r2SCAN run on K4Ag2SbBi [Amm2] finished: D_calc = 4.168 g/cm^3, mean nearest-neighbor separation = 3.160 Å, unit-cell parameter a = 6.315 Å, lattice parameter b = 10.57 Å, cell length c = 8.390 Å, mean Ag–neighbor distance (3 nearest neighbors) = 2.870 Å